Computed values

## bare rutile TiO2(110), etch step *OH + *OH → *O + H2O(g) (H2O forming from OH and a neighbouring OH; once the site has reacted with 2 HF), 1.15 nm² cell
rev-vdW-DF2//r2SCAN+rVV10 results
remark: not checked against measurements; a better way to the gas may need less; sensitive to the slab's thickness
desorption energy of the gaseous product: 1.45 eV

## sellaite (MgF2), Cl interstitial defect
r2SCAN with HSE06 band edges results
remark: a lower state may be missing; a further charge may be stable
lowest stable charge: -1 e

## antiparallel bilayer of boron phosphide on WS2 sliding from AbA Ba to AbA Cb stacking, sites lettered from the bottom, anions in capitals, strained to a common lattice
rev-vdW-DF2 results
remark: not checked against measurements; sensitive to the choice of valence shells
interlayer binding energy (in AbA Cb stacking): 22.44 meV/Å²
sliding barrier (out of AbA Cb stacking): 28.16 meV per unit cell
sliding barrier per area (out of AbA Cb stacking): 3.195 meV/Å²
sliding barrier (out of AbA Ba stacking): 0.30 meV per unit cell
peak interlayer shear stress (out of AbA Cb stacking): 591 MPa

## a single C adatom on bare α-Al2O3(0001)
GGA-PBEsol results
remark: not checked against measurements
adsorption energy from the free atom (negative if bound): -2.686 eV

## initially bare monoclinic HfO2(-111), after replacing 3.1 O per nm² by 2 Cl each, 1.31 nm² cell
r2SCAN+rVV10 results
mean Bader charge before the modification (surface Hf bonded to 1 Cl of the added atoms): 2.69 e
mean Bader charge after the modification (surface Hf bonded to 1 Cl of the added atoms): 2.68 e
mean length of the intact back bonds to O before the modification (surface Hf bonded to 1 Cl of the added atoms): 2.149 Å
mean length of the intact back bonds to O after the modification (surface Hf bonded to 1 Cl of the added atoms): 2.129 Å

## heterostructure of monolayer WS2 on polar monolayer CuBiP2S6, 2×2 on 1×1 cells, the polar layer strained to fit, the polar layer's dipole away from WS2, which lies on its side without the Cu
rev-vdW-DF2 results
remark: not checked against measurements
valence band offset (WS2's edge minus the polar layer's): 0.512 eV
valence band edge of WS2 relative to the vacuum below the polar layer: -5.615 eV
conduction band offset (WS2's edge minus the polar layer's): 0.392 eV
conduction band edge of WS2 relative to the vacuum below the polar layer: -3.739 eV

## organosilicate glass (SiCOH) with two methyl groups to three Si (modelled as Si27C18O45H54), one CO2 molecule, at one cell's bottleneck, centred 1.95 Å from the nearest atom of the undisturbed glass, closest contact O to H 2.27 Å
transition-state theory on r2SCAN+rVV10 results
remark: not checked against measurements; the glass is a bond-switching model; uncertain by an order of magnitude or more; a real film may be far more permeable
log10 of the permeability in mol/(m s Pa) (that cell's, dilute gas, 25 °C): -13.6
log10 of the permeability in mol/(m s Pa) (that cell's, dilute gas, 200 °C): -13.9
log10 of the permeability in mol/(m s Pa) (that cell's, dilute gas, 400 °C): -14.0

## dissociation step Mo(HI)NI2(ad) → MoNI2(ad) + HI(ad) on β-Mo2N(001) with mixed Mo/N termination
r2SCAN+rVV10//rev-vdW-DF2 results
remark: this method puts whole depositions too far uphill
reaction energy (each species adsorbed separately): -0.31 eV

## Si2N2O (amorphous), reaction Si-N + HBr → Si-Br + H-N of one molecule with one Si-N bond, at one 1.73 Å bond picked for a low transition state, with the attacked Si bonded to 1 O and 3 N, and the leaving N to 3 Si at angles of 93° and 156° to the bond
transition-state theory on r2SCAN+rVV10 results
remark: not checked against measurements; a learned potential made the glass; the highest of 2 saddles; rough, as the saddle's unstable mode wasn't resolved; the attacked bond doesn't fully break; a higher saddle may lie on the way; no tunnelling or back reaction
log10 of the prefactor in s⁻¹ (including the zero-point term, 900 °C): 12.0

## gas-phase dissociation GeH2(NMe3)⁻ (in loosely held pieces) → GeH2⁻ + NMe3
ωB97M-V//ωB97X-D3(BJ) results
remark: not checked against measurements
dissociation energy at 0 K: 0.19 eV

## reaction [Al(H2O)6]³⁺ + CO3²⁻ ⇌ [Al(HCO3)(OH)(H2O)4]⁺ + H2O in aqueous solution, ligand, in any protonation state: carbonate
PBE0-D3(BJ)/SMD//B3LYP-D4 with no outer waters results
remark: the same calculation in ωB97M-V/SMD missed its lab check; the method's mean absolute error on like measurements is 8.8 log units
log10 of the binding constant at 25 °C: 29.9

## CoSi2 [Fm-3m], W migration by the vacancy mechanism, on Co's site, paired with a vacancy of Co
PBEsol on r2SCAN geometries results
remark: the same calculation in r2SCAN missed its lab check; an upper bound; a lower path may be missing
activation energy of diffusion at a fixed vacancy concentration: 1.49 eV

## NiAs-type PtBi [P63/mmc]
RPBE results
remark: not checked against measurements
squared Drude plasma energy (along a): 51.5 eV²
squared Drude plasma energy (along c): 38.1 eV²

## amorphous SiO2 with 4.1×10¹⁴ OH/cm², reaction O-H* + InMe3 → O-InMe2* + CH4 (InMe3 = trimethylindium), 1.45 nm² cell, gas at 10 Pa
transition-state theory on HSE06-D3(BJ)//r2SCAN+rVV10 results
remark: r2SCAN+rVV10 missed its lab check on sticking probabilities; one patch of a glass that a learned potential made; the slab has a lower form
log10 of the net rate per site in s⁻¹, ignoring competing reactions (150 °C): 4.3
log10 of the net rate per site in s⁻¹, ignoring competing reactions (250 °C): 4.1
log10 of the net rate per site in s⁻¹, ignoring competing reactions (350 °C): 3.5
log10 of the net rate per site in s⁻¹, ignoring competing reactions (450 °C): 2.9

## beta-Si3N4 [P63/m], interstitial Mg, charge +2, no free-carrier scattering, 1e20 defects/cm³
HSE06 (partly with r2SCAN force constants) + T-matrix and Boltzmann transport results
remark: the same calculation in r2SCAN missed its lab check on dopants that give free carriers; the defect's scattering is probably a little low; this method makes the pure crystal's conductivity far too high; rough, as an atom is too loosely held to be harmonic
lattice thermal conductivity at 300 K (perpendicular to c): 104 W/(m K)
lattice thermal conductivity at 300 K (along c): 227 W/(m K)

## the reaction H2O* → OH* + H* on Ru(10-15)
harmonic transition-state theory on RPBE//rev-vdW-DF2 results
log10 of the forward rate constant in s⁻¹ (200 °C): 6.8
log10 of the forward rate constant in s⁻¹ (300 °C): 7.7
log10 of the forward rate constant in s⁻¹ (400 °C): 8.4
log10 of the backward rate constant in s⁻¹ (300 °C, per site at unit coverages): 0.9
log10 of the reaction probability per collision from the gas (300 °C): -4.1